First-principles data

compound & symmetry & method & cell volume per atom [Å³/atom] \\
\hline
RhCuAl$_{2}$ & Fm$\bar{3}$m, no. 225 & AM05 & 13.2 \\